compound	symmetry	case	theory	result
Sc5Si3	P63/mcm	Ti substituting for Sc (8-fold site), 1 in 30	HSE06	electronic density of states near the Fermi level (within about 0.4 eV) 0.444 states/eV per atom
NbRhP	Pnma	-	AM05	electronic density of states near the Fermi level (within about 0.4 eV) 0.627 states/eV per atom
Cu2Al	I4_1/amd	-	HSE06	electronic density of states near the Fermi level (within about 0.4 eV) 0.194 states/eV per atom
Ni2PdSn4	C2/m	-	r2SCAN+rVV10	electronic density of states near the Fermi level (within about 0.4 eV) 0.334 states/eV per atom
RhPt2Cu5	I4/mmm	-	LDA+SOC	electronic density of states near the Fermi level (within about 0.4 eV) 0.814 states/eV per atom
ZrMnPt2	P4/mmm	-	r2SCAN	electronic density of states near the Fermi level (within about 0.4 eV) 0.537 states/eV per atom; spin polarisation of the electronic states near the Fermi level -70.37 %; largest local spin magnetic moment μ_spin 3.590 μ_B
ZrNbRu2	P4/mmm	neutral ruthenium antisite on the zirconium site, simulation box of 32 atoms	r2SCAN	electronic density of states near the Fermi level (within about 0.4 eV) 0.650 states/eV per atom
Zr6CoSe2	P31m	-	LDA	electronic density of states near the Fermi level (within about 0.4 eV) 0.770 states/eV per atom